Relaxed structures from a DFT study of Si substituting for Ti at the Σ5 (310)[001] symmetric tilt grain boundary in rock-salt TiN

They can include metastable forms and reference structures, such as a clean host or a free molecule. Learned potentials proposed many of the starting structures, and made any amorphous part.

A periodic cell (N76SiTi75), relaxed in r2SCAN with the first 16 atoms held:
152
Lattice="4.2322 6.6917 0 -4.2322 6.6917 0 0 0 26.7021" pbc="T T T"
N -2.116 6.313 0.647
N 2.116 6.313 0.647
Ti 0 6.265 0.688
Ti 0 12.957 0.688
Ti -2.116 4.108 1.06
Ti 2.116 4.109 1.06
N 0 4.242 1.181
N 0 10.934 1.181
N 0 0.896 25.522
N 0 7.588 25.522
Ti -2.116 7.455 25.643
Ti 2.116 7.455 25.643
Ti 0 2.919 26.014
Ti 0 9.611 26.014
N -2.116 9.66 26.055
N 2.116 9.659 26.055
N -2.117 9.071 2.123
N 2.118 9.071 2.122
Ti -0.001 2.412 2.165
Ti -0.001 9.103 2.166
N 0 0.359 2.588
N 0 7.048 2.585
Ti -2.115 7.059 2.576
Ti 2.115 7.059 2.575
N -2.116 5.052 3.3
Ti 0.002 5.059 3.301
N 2.116 5.052 3.301
Ti -0.001 11.748 3.304
N 0 3.064 4.034
N 0 9.754 4.033
Ti -2.114 9.772 4.064
Ti 2.115 9.773 4.061
Ti 0.002 7.703 4.643
Ti -0.001 1.015 4.657
N -2.115 7.738 4.665
N 2.116 7.738 4.668
N 0.001 5.74 5.331
N 0 12.432 5.335
Ti -2.119 5.766 5.363
Ti 2.12 5.765 5.364
Ti 0.001 3.745 6.007
N -2.116 3.76 6.036
N 2.118 3.761 6.041
Ti 0 10.438 5.989
N 0.001 1.747 6.683
Ti -2.109 8.445 6.688
N 0 8.439 6.674
Ti 2.111 8.45 6.699
N -2.116 6.433 7.331
N 2.118 6.43 7.334
Ti 0.001 6.437 7.382
Ti 0.001 13.14 7.379
Ti -2.109 4.43 8.013
N 0.002 4.446 8.039
Ti 2.112 4.419 8.022
N 0.001 11.138 8.032
Ti 0 2.464 8.659
N -2.126 9.148 8.71
N 2.124 9.142 8.701
Ti 0.003 9.164 8.719
Ti -2.115 7.125 9.289
N 0.002 7.123 9.328
Ti 2.115 7.109 9.299
N -0.001 0.438 9.354
N -2.113 5.149 10.047
Ti 0.004 5.149 10.059
N 2.118 5.136 10.084
Ti 0.004 11.827 10.063
Ti 2.105 9.778 10.739
Ti -2.084 9.814 10.839
N 0.02 9.825 10.779
N 0.002 3.231 11.072
Ti -0.015 1.116 11.216
Ti 0.008 7.788 11.182
N -2.115 7.839 11.254
N 2.111 7.804 11.275
N -0.031 5.88 12.122
N 0.004 12.598 12.146
Ti 2.179 5.987 12.194
Ti -2.197 6.086 12.195
N 2.25 3.785 12.701
N -2.082 3.909 12.653
Si -0.316 4.166 12.691
Ti 0.093 10.609 12.681
N 2.105 6.939 14.007
N -2.11 6.992 14.005
Ti -0.003 6.988 14.043
Ti -0.004 0.253 14.084
Ti -2.098 9.244 14.236
N -0.004 9.036 14.479
N 0.005 2.201 14.603
Ti 2.106 9.015 14.674
Ti -0.002 4.139 15.369
N 2.107 4.196 15.432
N -2.107 4.221 15.451
Ti 0.015 10.876 15.486
Ti -2.106 6.22 15.921
N 0 6.248 15.927
Ti 2.104 6.183 15.928
N 0 12.927 15.973
Ti -0.034 8.264 16.649
N 2.115 8.268 16.609
Ti 0.037 1.561 16.659
N -2.115 8.244 16.674
Ti 2.104 3.546 17.395
Ti -2.099 3.577 17.409
N 0 3.568 17.364
N 0 10.263 17.373
N -2.113 5.6 18.004
Ti 0.006 5.614 17.956
N 2.114 5.595 17.994
Ti -0.005 12.31 17.992
N 0.002 0.915 18.688
Ti -2.11 7.584 18.71
N -0.001 7.607 18.673
Ti 2.111 7.606 18.665
Ti 0.002 2.929 19.352
N -2.116 9.61 19.373
Ti -0.002 9.627 19.351
N 2.117 9.613 19.375
Ti -2.11 4.938 20.028
N 0.002 4.942 20.018
Ti 2.111 4.945 20.022
N 0 11.633 20.025
Ti 0 0.254 20.708
Ti 0.001 6.949 20.708
N -2.115 6.962 20.681
N 2.115 6.968 20.662
Ti -2.118 8.987 21.349
Ti 2.119 8.984 21.346
N 0.001 2.271 21.38
N 0.001 8.963 21.377
N -2.116 4.285 22.048
N 2.116 4.287 22.045
Ti 0.002 4.258 22.063
Ti -0.002 10.95 22.061
Ti -2.115 6.336 22.651
N 0.001 6.317 22.677
Ti 2.116 6.333 22.652
N -0.001 13.008 22.681
Ti -0.003 1.639 23.405
N -2.116 8.322 23.422
Ti 0.003 8.33 23.406
N 2.116 8.321 23.42
N 0 3.648 24.116
Ti -2.117 3.666 24.123
Ti 2.117 3.662 24.122
N 0 10.339 24.115
N -2.116 5.675 24.599
Ti 0.001 5.713 24.553
N 2.116 5.675 24.596
Ti 0.001 12.404 24.555

A periodic cell (N76SiTi75), relaxed in r2SCAN with the first 16 atoms held:
152
Lattice="4.2322 6.6917 0 -4.2322 6.6917 0 0 0 26.7021" pbc="T T T"
N -2.116 6.313 0.647
N 2.116 6.313 0.647
Ti 0 6.265 0.688
Ti 0 12.957 0.688
Ti -2.116 4.108 1.06
Ti 2.116 4.109 1.06
N 0 4.242 1.181
N 0 10.934 1.181
N 0 0.896 25.522
N 0 7.588 25.522
Ti -2.116 7.455 25.643
Ti 2.116 7.455 25.643
Ti 0 2.919 26.014
Ti 0 9.611 26.014
N -2.116 9.66 26.055
N 2.116 9.659 26.055
N -2.116 9.049 2.117
N 2.116 9.048 2.118
Ti 0.003 2.39 2.159
Ti -0.005 9.082 2.159
N 0 0.331 2.59
Ti -2.116 7.033 2.585
N 0 7.023 2.59
Ti 2.115 7.035 2.579
N -2.116 5.017 3.293
Ti -0.001 5.022 3.294
N 2.116 5.019 3.293
Ti 0 11.714 3.294
N -0.002 3.02 4.03
N 0.001 9.712 4.03
Ti -2.117 9.734 4.065
Ti 2.116 9.741 4.053
Ti -0.005 0.97 4.653
N -2.116 7.692 4.667
Ti 0.005 7.662 4.653
N 2.116 7.688 4.661
N 0 5.683 5.331
N 0 12.375 5.331
Ti -2.117 5.711 5.369
Ti 2.116 5.694 5.37
N -2.116 3.692 6.034
Ti 0.008 3.678 5.998
N 2.116 3.687 6.042
Ti -0.008 10.37 5.998
N 0.005 1.677 6.682
Ti -2.116 8.366 6.668
N -0.006 8.369 6.683
Ti 2.116 8.371 6.694
N -2.116 6.364 7.334
N 2.116 6.355 7.334
Ti 0.005 6.368 7.372
Ti -0.005 13.06 7.373
Ti -2.116 4.357 8.005
N -0.002 4.363 8.034
Ti 2.116 4.35 8.01
N 0.001 11.054 8.034
Ti -0.015 2.379 8.7
N 2.116 9.045 8.705
Ti 0.014 9.071 8.7
N -2.116 9.098 8.824
N -0.008 0.334 9.331
Ti -2.116 7.002 9.31
N 0.007 7.026 9.331
Ti 2.116 7.023 9.292
N 2.116 4.865 10.126
N -2.116 5.032 10.084
Ti -0.022 5.037 10.063
Ti 0.021 11.729 10.063
N 0.115 3.019 10.768
Si -2.116 9.686 10.842
N -0.116 9.711 10.768
Ti 2.116 9.707 10.752
Ti -0.046 0.957 11.194
Ti 0.047 7.649 11.194
N 2.116 7.693 11.245
N -2.117 7.838 11.205
N -0.013 5.809 12.162
N 0.013 12.501 12.162
Ti 2.116 5.888 12.263
Ti -2.116 5.969 12.257
N 2.115 3.642 12.562
N -2.117 3.741 12.702
Ti -0.069 3.799 12.674
Ti 0.068 10.491 12.674
Ti -0.011 0.395 14.029
N -2.117 7.063 13.986
Ti 0.008 7.087 14.029
N 2.115 7.052 13.989
Ti -2.117 9.266 14.347
Ti 2.115 9.247 14.437
N 0.004 2.435 14.505
N -0.006 9.126 14.505
N 2.115 4.316 15.427
N -2.117 4.329 15.457
Ti 0.007 4.292 15.48
Ti -0.01 10.983 15.48
Ti -2.117 6.336 15.913
N 0 6.35 15.927
Ti 2.115 6.336 15.916
N -0.002 13.041 15.927
Ti 0.004 1.663 16.624
N -2.117 8.355 16.632
Ti -0.005 8.355 16.624
N 2.115 8.363 16.617
Ti -2.117 3.65 17.394
Ti 2.115 3.642 17.389
N 0 3.665 17.36
N -0.002 10.357 17.36
N -2.117 5.689 17.996
Ti 0.001 5.72 17.977
N 2.115 5.688 17.992
Ti -0.002 12.411 17.977
N -0.001 1.006 18.662
Ti -2.117 7.668 18.698
N -0.001 7.697 18.662
Ti 2.115 7.672 18.694
Ti 0.001 3.011 19.335
Ti -0.003 9.703 19.335
N -2.117 9.687 19.364
N 2.115 9.687 19.366
Ti -2.117 5.011 20.018
N 0 5.011 20.017
Ti 2.115 5.013 20.014
N -0.001 11.703 20.017
Ti -0.001 0.318 20.702
N -2.117 7.028 20.667
Ti -0.001 7.01 20.702
N 2.115 7.029 20.664
Ti -2.116 9.046 21.336
Ti 2.116 9.046 21.335
N -0.001 2.326 21.371
N -0.001 9.018 21.371
N -2.117 4.334 22.04
N 2.115 4.334 22.039
Ti 0 4.304 22.057
Ti -0.001 10.995 22.057
Ti -2.116 6.379 22.64
Ti 2.116 6.379 22.64
N 0 6.359 22.672
N -0.001 13.051 22.672
Ti -0.001 1.672 23.403
N -2.116 8.358 23.408
Ti 0 8.364 23.404
N 2.116 8.358 23.409
Ti -2.116 3.686 24.121
N 0 3.673 24.114
Ti 2.116 3.687 24.122
N -0.001 10.365 24.114
Ti 0 5.734 24.545
Ti 0.001 12.425 24.545
N -2.116 5.699 24.586
N 2.116 5.699 24.585

A periodic cell (N76SiTi75), relaxed in r2SCAN with the first 16 atoms held:
152
Lattice="4.2322 6.6917 0 -4.2322 6.6917 0 0 0 26.7021" pbc="T T T"
N -2.116 6.313 0.647
N 2.116 6.313 0.647
Ti 0 6.265 0.688
Ti 0 12.957 0.688
Ti -2.116 4.108 1.06
Ti 2.116 4.109 1.06
N 0 4.242 1.181
N 0 10.934 1.181
N 0 0.896 25.522
N 0 7.588 25.522
Ti -2.116 7.455 25.643
Ti 2.116 7.455 25.643
Ti 0 2.919 26.014
Ti 0 9.611 26.014
N -2.116 9.66 26.055
N 2.116 9.659 26.055
Ti 0 2.378 2.146
N -2.116 9.032 2.101
N 2.116 9.034 2.106
Ti -0.001 9.069 2.146
N 0 0.317 2.582
Ti -2.116 7.024 2.576
N 0 7.009 2.582
Ti 2.116 7.025 2.575
N -2.116 4.996 3.28
Ti -0.002 5.003 3.285
N 2.116 4.996 3.277
Ti 0.002 11.695 3.285
N -0.001 2.997 4.017
Ti -2.116 9.706 4.045
N 0.001 9.688 4.017
Ti 2.116 9.709 4.049
Ti -0.001 0.941 4.635
Ti 0.002 7.632 4.635
N -2.116 7.661 4.647
N 2.116 7.663 4.648
N 0 5.651 5.316
Ti 2.116 5.678 5.345
N 0 12.343 5.316
Ti -2.116 5.676 5.352
Ti 0.004 3.643 5.982
N -2.116 3.662 6.027
N 2.116 3.656 6.007
Ti -0.004 10.335 5.981
N -0.001 1.642 6.668
Ti -2.116 8.331 6.667
N 0.001 8.334 6.668
Ti 2.116 8.335 6.665
N -2.116 6.314 7.316
Ti -0.002 6.33 7.349
N 2.116 6.318 7.313
Ti 0.002 13.022 7.35
Ti -2.116 4.299 8.005
N 0.003 4.324 8.018
Ti 2.116 4.299 7.969
N -0.003 11.015 8.018
Ti -0.014 2.345 8.7
N -2.116 8.996 8.675
Ti 0.014 9.036 8.7
N 2.116 9.01 8.704
N 0.002 0.291 9.319
Ti -2.116 6.938 9.284
N -0.002 6.983 9.319
Ti 2.116 6.957 9.285
N 2.116 4.959 9.96
N -2.116 4.988 10.091
Ti 0.045 4.976 10.062
Ti -0.045 11.668 10.062
N -0.002 2.976 10.746
Ti -2.116 9.657 10.733
N 0.003 9.668 10.746
Ti 2.117 9.73 10.799
Ti 0.077 0.939 11.191
N -2.116 7.617 11.223
Ti -0.075 7.63 11.191
N 2.116 7.66 11.245
N 0.351 5.785 12.227
N -0.35 12.477 12.228
Ti -2.118 5.856 12.297
Si 2.117 6.39 12.425
N 2.116 3.433 12.715
Ti 0.117 3.646 12.669
N -2.117 3.742 12.699
Ti -0.116 10.336 12.669
N -2.116 7.103 13.997
N 2.116 7.142 13.996
Ti 0.074 0.517 14.057
Ti -0.075 7.208 14.057
Ti 2.115 9.364 14.393
Ti -2.116 9.264 14.512
N -0.007 2.503 14.571
N 0.006 9.195 14.571
N -2.117 4.384 15.464
Ti 0.009 4.36 15.523
N 2.116 4.406 15.457
Ti -0.011 11.052 15.523
N -0.001 6.412 15.94
Ti 2.115 6.383 15.947
N 0 13.104 15.94
Ti -2.117 6.383 15.968
Ti -0.015 1.718 16.654
N -2.116 8.416 16.658
Ti 0.015 8.41 16.654
N 2.116 8.411 16.655
Ti -2.116 3.692 17.413
N 0 3.717 17.383
Ti 2.115 3.703 17.42
N -0.001 10.409 17.383
N -2.116 5.736 18.018
N 2.116 5.738 18.013
Ti -0.006 5.771 17.997
Ti 0.006 12.463 17.997
N 0 1.05 18.684
Ti -2.117 7.72 18.71
N 0 7.742 18.684
Ti 2.116 7.714 18.718
Ti 0.001 3.054 19.346
Ti -0.002 9.745 19.346
N -2.116 9.728 19.385
N 2.116 9.727 19.385
N -0.001 5.048 20.034
Ti -2.116 5.05 20.03
Ti 2.116 5.05 20.026
N 0 11.739 20.034
Ti 0 0.352 20.718
Ti 0 7.043 20.718
N -2.116 7.062 20.679
N 2.116 7.061 20.683
N 0 2.355 21.381
N 0 9.047 21.381
Ti -2.116 9.072 21.352
Ti 2.116 9.074 21.353
N -2.116 4.359 22.049
N 2.116 4.359 22.048
Ti 0 4.327 22.068
Ti 0 11.018 22.068
Ti -2.116 6.398 22.649
Ti 2.116 6.399 22.65
N 0 6.379 22.682
N 0 13.071 22.682
Ti 0 1.687 23.41
N -2.116 8.374 23.414
Ti 0 8.379 23.41
N 2.116 8.373 23.416
Ti -2.116 3.699 24.128
N 0 3.685 24.122
Ti 2.116 3.699 24.13
N -0.001 10.377 24.122
Ti 0 5.742 24.549
Ti 0.002 12.434 24.549
N -2.116 5.708 24.591
N 2.116 5.708 24.591

A periodic cell (N76SiTi75), relaxed in r2SCAN with the first 16 atoms held:
152
Lattice="4.2322 6.6917 0 -4.2322 6.6917 0 0 0 26.7021" pbc="T T T"
N -2.116 6.313 0.647
N 2.116 6.313 0.647
Ti 0 6.265 0.688
Ti 0 12.957 0.688
Ti -2.116 4.108 1.06
Ti 2.116 4.109 1.06
N 0 4.242 1.181
N 0 10.934 1.181
N 0 0.896 25.522
N 0 7.588 25.522
Ti -2.116 7.455 25.643
Ti 2.116 7.455 25.643
Ti 0 2.919 26.014
Ti 0 9.611 26.014
N -2.116 9.66 26.055
N 2.116 9.659 26.055
N -2.113 9.039 2.11
N 2.113 9.039 2.11
Ti -0.001 9.076 2.148
Ti -0.001 2.381 2.153
N 0 0.323 2.584
Ti -2.117 7.029 2.577
N 0 7.014 2.583
Ti 2.116 7.029 2.577
N -2.119 5.003 3.283
Ti 0 5.01 3.293
N 2.119 5.003 3.283
Ti 0 11.704 3.283
N 0 3.007 4.029
N 0 9.697 4.023
Ti -2.123 9.719 4.052
Ti 2.123 9.718 4.052
Ti 0 0.949 4.642
Ti 0 7.636 4.638
N -2.116 7.672 4.651
N 2.116 7.672 4.651
Ti -2.107 5.688 5.348
N 0 5.657 5.323
Ti 2.107 5.688 5.348
N 0 12.349 5.32
N -2.11 3.675 6.025
Ti 0 3.654 5.976
N 2.11 3.675 6.025
Ti 0 10.336 6.013
N 0 1.656 6.665
Ti -2.115 8.346 6.667
Ti 2.115 8.346 6.667
N 0 8.352 6.672
N -2.115 6.324 7.319
N 2.116 6.324 7.319
Ti 0 6.388 7.313
Ti 0 13.048 7.351
Ti -2.166 4.298 7.99
Ti 2.166 4.298 7.99
N 0 11.03 8.037
N 0 4.37 8.124
Ti 0 2.288 8.694
N -2.108 9.017 8.69
N 2.108 9.018 8.69
Ti 0 9.057 8.714
N 0 0.285 9.333
Ti -2.146 7 9.286
Ti 2.147 7 9.286
N 0 6.827 9.376
Si 0 4.932 9.86
N -1.917 5.003 10.04
N 1.918 5.003 10.04
Ti 0 11.696 10.053
N 0 3.171 10.666
Ti -2.081 9.661 10.775
N 0 9.698 10.766
Ti 2.082 9.662 10.775
Ti 0.001 0.928 11.206
Ti 0.001 7.642 11.209
N -2.121 7.669 11.239
N 2.122 7.67 11.239
N 0 12.489 12.143
N 0 5.803 12.242
Ti -2.088 5.933 12.313
Ti 2.088 5.933 12.312
N -2.113 3.722 12.697
Ti 0.001 3.748 12.655
N 2.112 3.722 12.697
Ti 0.001 10.478 12.657
Ti -0.001 0.452 14.029
N -2.115 7.096 14
N 2.115 7.096 14
Ti -0.001 7.168 14.057
Ti -2.126 9.293 14.412
Ti 2.125 9.293 14.412
N -0.001 2.481 14.531
N -0.001 9.17 14.541
Ti -0.002 4.327 15.512
N -2.115 4.361 15.461
N 2.114 4.361 15.461
Ti -0.001 11.017 15.499
Ti -2.117 6.369 15.93
N 0 6.384 15.937
Ti 2.115 6.369 15.93
N 0 13.075 15.933
Ti 0 1.696 16.64
N -2.117 8.39 16.64
N 2.116 8.39 16.64
Ti 0 8.387 16.654
Ti -2.12 3.675 17.407
N -0.001 3.696 17.376
Ti 2.119 3.675 17.407
N -0.001 10.388 17.375
N -2.117 5.717 18.008
Ti 0 5.749 17.991
N 2.116 5.717 18.008
Ti -0.001 12.439 17.99
N 0 1.03 18.674
Ti -2.119 7.696 18.707
N 0 7.722 18.677
Ti 2.118 7.696 18.707
Ti -0.001 3.036 19.343
Ti 0 9.726 19.344
N -2.117 9.71 19.378
N 2.116 9.71 19.378
Ti -2.116 5.033 20.027
N 0 5.032 20.027
Ti 2.115 5.033 20.027
N 0 11.724 20.026
Ti 0 0.338 20.711
N -2.117 7.048 20.676
Ti 0 7.03 20.71
N 2.116 7.048 20.675
Ti -2.116 9.06 21.347
Ti 2.116 9.06 21.347
N 0 2.343 21.378
N 0 9.034 21.379
N -2.116 4.347 22.046
N 2.116 4.347 22.046
Ti 0 4.317 22.065
Ti -0.001 11.009 22.063
Ti -2.116 6.389 22.647
Ti 2.116 6.389 22.646
N 0 6.37 22.677
N 0 13.062 22.678
Ti 0 1.68 23.408
N -2.116 8.366 23.413
Ti 0 8.371 23.409
N 2.116 8.366 23.413
Ti -2.115 3.693 24.125
N 0 3.679 24.118
Ti 2.115 3.694 24.126
N 0 10.371 24.118
Ti 0.001 5.738 24.548
Ti 0.001 12.429 24.548
N -2.116 5.704 24.589
N 2.116 5.704 24.589

A periodic cell (N76SiTi75), relaxed in r2SCAN with the first 16 atoms held:
152
Lattice="4.2322 6.6917 0 -4.2322 6.6917 0 0 0 26.7021" pbc="T T T"
N -2.116 6.313 0.647
N 2.116 6.313 0.647
Ti 0 6.265 0.688
Ti 0 12.957 0.688
Ti -2.116 4.108 1.06
Ti 2.116 4.109 1.06
N 0 4.242 1.181
N 0 10.934 1.181
N 0 0.896 25.522
N 0 7.588 25.522
Ti -2.116 7.455 25.643
Ti 2.116 7.455 25.643
Ti 0 2.919 26.014
Ti 0 9.611 26.014
N -2.116 9.66 26.055
N 2.116 9.659 26.055
N -2.116 9.045 2.12
N 2.116 9.045 2.12
Ti 0 2.39 2.164
Ti -0.001 9.079 2.162
N 0 0.329 2.59
Ti -2.115 7.03 2.578
N 0 7.019 2.589
Ti 2.114 7.03 2.578
N -2.116 5.015 3.301
Ti -0.001 5.024 3.304
N 2.116 5.015 3.3
Ti 0.001 11.71 3.306
N 0 3.016 4.031
N -0.001 9.707 4.035
Ti -2.113 9.727 4.064
Ti 2.112 9.727 4.064
Ti -0.001 7.656 4.645
Ti 0.001 0.966 4.664
N -2.115 7.685 4.669
N 2.115 7.684 4.666
N -0.001 5.672 5.33
N 0 12.369 5.343
Ti -2.12 5.707 5.381
Ti 2.119 5.707 5.383
N -2.116 3.687 6.042
Ti 0 3.66 5.995
N 2.115 3.684 6.044
Ti -0.001 10.359 6.003
N 0 1.663 6.699
Ti -2.12 8.356 6.703
N 0 8.357 6.684
Ti 2.119 8.358 6.697
N 2.121 6.343 7.34
N -2.124 6.349 7.351
Ti 0.003 6.344 7.369
Ti -0.004 13.036 7.352
Ti -2.112 4.343 8.009
Ti 2.11 4.336 8.016
N -0.001 4.352 8.043
N -0.001 11.058 8.052
Ti 0 2.392 8.708
N -2.114 9.03 8.704
N 2.114 9.035 8.697
Ti 0.001 9.075 8.717
Ti -2.1 6.985 9.337
N 0.01 7.004 9.343
Ti 2.102 6.979 9.293
N -0.002 0.388 9.543
N -2.111 5.021 10.098
Ti 0.005 5.014 10.121
N 2.105 5.007 10.104
Ti -0.008 11.684 10.141
N -0.012 2.923 10.712
Ti 2.058 9.716 10.736
Ti -2.058 9.636 10.751
N 0.002 9.681 10.768
N -2.092 7.656 11.227
Ti 0.035 7.651 11.217
N 2.196 7.653 11.221
Si -0.189 0.988 11.286
N -0.01 12.525 12.099
N -0.003 5.749 12.214
Ti -2.045 5.895 12.205
Ti 2.041 5.791 12.255
Ti -0.004 3.488 12.657
N -2.116 3.642 12.703
N 2.111 3.649 12.705
Ti 0.007 10.342 12.7
Ti 0.007 0.449 13.872
N -2.12 7.083 13.957
Ti 0.002 7.146 13.987
N 2.121 7.072 13.956
Ti 2.109 9.25 14.444
N 0.001 2.466 14.533
Ti -2.107 9.245 14.453
N 0.002 9.156 14.542
N -2.109 4.358 15.441
N 2.112 4.358 15.442
Ti 0.002 4.339 15.503
Ti 0 11.036 15.497
Ti -2.126 6.356 15.88
N 0.001 6.383 15.897
Ti 2.128 6.357 15.877
N 0.001 13.07 15.895
Ti 0 1.676 16.587
N -2.115 8.386 16.61
Ti 0.002 8.377 16.605
N 2.117 8.385 16.611
Ti -2.118 3.68 17.392
N 0.001 3.683 17.353
Ti 2.12 3.68 17.393
N 0.001 10.377 17.357
N -2.116 5.715 17.984
Ti 0 5.744 17.973
N 2.118 5.715 17.985
Ti 0.002 12.438 17.983
N 0.001 1.028 18.651
Ti -2.117 7.691 18.679
N 0.001 7.719 18.655
Ti 2.119 7.69 18.68
Ti 0.001 3.033 19.316
Ti 0.001 9.722 19.322
N -2.116 9.705 19.361
N 2.118 9.705 19.36
Ti -2.114 5.031 20.008
N 0.001 5.029 20.013
Ti 2.116 5.031 20.009
N 0.001 11.72 20.016
Ti 0 0.335 20.697
N -2.116 7.046 20.656
Ti 0.001 7.026 20.698
N 2.117 7.046 20.657
Ti -2.116 9.06 21.332
Ti 2.118 9.06 21.332
N 0.001 2.341 21.363
N 0.001 9.032 21.364
N -2.116 4.347 22.034
N 2.116 4.347 22.035
Ti 0.001 11.007 22.048
Ti 0 4.315 22.05
Ti -2.115 6.389 22.636
Ti 2.116 6.389 22.636
N 0 6.37 22.666
N 0.001 13.062 22.667
Ti 0 1.682 23.399
N -2.116 8.366 23.403
Ti 0 8.373 23.398
N 2.116 8.367 23.403
Ti -2.116 3.691 24.121
N 0 3.68 24.111
Ti 2.117 3.691 24.121
N 0 10.371 24.111
Ti 0.001 5.739 24.54
Ti 0.001 12.431 24.539
N -2.116 5.705 24.581
N 2.116 5.706 24.581

A slab (N76SiTi75), relaxed in r2SCAN with the first 16 atoms held:
152
Lattice="4.2322 6.6917 0 -4.2322 6.6917 0 0 0 38.44" pbc="T T F"
N 0.003 0.915 18.042
N 0.003 7.607 18.042
Ti -2.112 7.458 18.194
Ti 2.12 7.458 18.194
Ti 0.003 2.938 18.519
Ti 0.003 9.629 18.519
N -2.112 9.674 18.563
N 2.12 9.674 18.563
Ti 0.003 6.246 19.917
N -2.112 6.303 19.872
N 2.12 6.303 19.872
Ti 0.003 12.938 19.917
Ti -2.112 4.098 20.27
Ti 2.12 4.098 20.27
N 0.003 4.231 20.405
N 0.003 10.923 20.405
N -2.113 7.201 6.503
N 2.12 7.201 6.503
Ti 0.003 0.57 6.669
Ti 0.004 7.262 6.669
N 0.003 2.412 7.159
N 0.004 9.104 7.159
Ti -2.113 9.062 7.353
Ti 2.12 9.062 7.353
N -2.113 4.345 7.851
N 2.12 4.345 7.851
Ti 0.003 4.263 7.983
Ti 0.003 10.955 7.983
Ti -2.113 6.263 8.376
Ti 2.12 6.263 8.376
N 0.003 6.373 8.446
N 0.003 13.065 8.446
Ti 0.004 1.684 9.226
N -2.113 8.384 9.197
Ti 0.004 8.375 9.226
N 2.12 8.384 9.197
N 0.003 3.707 9.876
N 0.004 10.398 9.876
Ti -2.113 3.731 9.96
Ti 2.12 3.731 9.96
N -2.113 5.727 10.498
N 2.12 5.727 10.498
Ti 0.004 5.754 10.461
Ti 0.003 12.446 10.46
N 0.004 1.024 11.226
Ti -2.113 7.7 11.181
N 0.003 7.716 11.226
Ti 2.12 7.7 11.181
Ti 0.003 3.046 11.861
N -2.113 9.719 11.891
Ti 0.004 9.738 11.861
N 2.12 9.719 11.891
Ti -2.113 5.041 12.544
N 0.003 5.045 12.532
Ti 2.12 5.041 12.544
N 0.004 11.737 12.532
Ti 0.004 0.348 13.23
Ti 0.003 7.039 13.23
N -2.113 7.064 13.181
N 2.12 7.064 13.181
N 0.003 2.361 13.886
Ti -2.113 9.079 13.856
N 0.004 9.052 13.886
Ti 2.12 9.079 13.856
Ti 0.003 4.336 14.578
N -2.113 4.368 14.557
N 2.119 4.368 14.557
Ti 0.003 11.027 14.578
Ti -2.113 6.408 15.168
N 0.004 6.386 15.192
Ti 2.119 6.408 15.168
N 0.004 13.077 15.192
Ti 0.003 1.7 15.904
N -2.113 8.387 15.917
Ti 0.004 8.392 15.904
N 2.12 8.387 15.917
Ti -2.113 3.707 16.632
N 0.003 3.699 16.632
Ti 2.12 3.707 16.632
N 0.004 10.391 16.632
N -2.113 5.725 17.108
N 2.119 5.725 17.108
Ti 0.004 5.762 17.063
Ti 0.003 12.453 17.063
N -2.113 9.034 21.324
N 2.12 9.035 21.324
Ti 0.003 2.381 21.377
Ti 0.004 9.073 21.377
N 0.004 0.322 21.808
Ti -2.114 7.025 21.802
N 0.003 7.013 21.807
Ti 2.121 7.025 21.805
N -2.113 5.005 22.515
Ti 0.001 5.012 22.528
N 2.12 5.005 22.516
Ti 0.005 11.705 22.532
N 0.003 3.009 23.246
N 0.003 9.699 23.245
Ti -2.11 9.717 23.263
Ti 2.116 9.714 23.267
Ti 0.005 0.959 23.867
Ti 0.001 7.648 23.861
N -2.111 7.681 23.884
N 2.119 7.68 23.881
Ti -2.109 5.695 24.571
N 0.003 5.675 24.551
Ti 2.116 5.698 24.571
N 0.003 12.366 24.554
Ti 0.002 3.664 25.214
Ti 0.004 10.358 25.201
N -2.112 3.683 25.257
N 2.118 3.682 25.253
N 0.002 1.664 25.895
Ti -2.11 8.355 25.918
N 0.004 8.355 25.896
Ti 2.117 8.352 25.904
N -2.113 6.339 26.547
N 2.119 6.343 26.542
Ti 0.004 6.347 26.589
Ti 0.002 13.049 26.588
N 0.003 4.328 27.216
N 0.003 11.024 27.206
Ti -2.106 4.328 27.261
Ti 2.111 4.341 27.251
Ti 0.013 2.358 27.916
N -2.114 9.035 27.924
N 2.125 9.046 27.947
Ti 0 9.054 27.946
Ti -2.113 7.031 28.498
Ti 2.121 7.052 28.48
N 0.005 0.333 28.568
N 0.003 7.004 28.57
N -2.115 4.998 29.25
Ti -0.011 4.953 29.237
N 2.114 5.014 29.222
Ti 0.005 11.702 29.195
Ti -2.09 9.568 29.967
N -0.01 9.685 29.975
N 0.019 3.028 30.133
Ti 2.081 9.611 30.1
Ti 0.003 7.574 30.448
Ti 0.006 0.934 30.465
N -2.1 7.648 30.599
N 2.114 7.674 30.59
Ti 2.111 5.725 31.042
Ti -2.117 5.66 31.103
N 0.019 5.593 31.311
N -0.021 12.444 31.253
Ti -0.05 10.61 31.747
N -2.349 3.835 31.833
N 2.13 3.843 31.853
Si 0.327 3.852 31.909
